According to DFT (r2SCAN), Ba2Ca2Zn (space group I4/mmm) has a mean atomic volume of 43.8 Å³/atom.